Simulation summary

formula	case	theory	remark	result
OH-terminated amorphous SiO$_2$ (4.1 OH nm⁻²)	reaction [C4H7O2]* + Hf(NMe2)4 → NMe2* + [C4H7O2]Hf(NMe2)3 (Hf(NMe2)4 = tetrakis(dimethylamido)hafnium) at a full inhibitor layer of butanoic acid (bound by nPrCOOH + OH* → C4H7O2* + H2O; 3.4 per nm²), 1.45 nm² cell, gas at 10 Pa	transition-state theory on ωB97M-V//r2SCAN+rVV10	not checked against measurements; an unconfirmed saddle; one patch of a glass that a learned potential made; the slab has a lower form; with estimated vibrations	log10 of the forward rate constant from the adsorbed state (s⁻¹) at 250 °C -3.2
amorphous Si3N4 with 4.3 NH2 and 4.3 NH per nm²	reaction [C2H3O2]* + MoO2Cl2 → Cl* + [C2H3O2]MoO2Cl at a full inhibitor layer of acetic acid (bound by AcOH + NH2* → C2H3O2* + NH3; 4.3 per nm²), less one molecule per cell,, 1.16 nm² cell, gas at 10 Pa	transition-state theory on HSE06-D3(BJ)//r2SCAN+rVV10	not checked against measurements; from a constrained structure, not a true saddle; its edge-sharing tetrahedra may be unusually reactive; one patch of a glass that a learned potential made; the slab has a lower form; with estimated vibrations	log10 of the forward rate constant from the adsorbed state (s⁻¹) at 400 °C -1.3
OH-terminated amorphous Al$_2$O$_3$ (7.2 OH nm⁻²)	reaction AlMe3 → AlMe2* + Me* (AlMe3 = trimethylaluminium) at a full inhibitor layer of aniline (bound by aniline + OH* → C6H6N* + H2O; 4.5 per nm²), less one molecule per cell,, 1.11 nm² cell, gas at 10 Pa	transition-state theory on rev-vdW-DF2//r2SCAN+rVV10	not checked against measurements; one patch of a glass that a learned potential made; the slab has a lower form; with estimated vibrations	log10 of the forward rate constant from the adsorbed state (s⁻¹) at 250 °C 4.1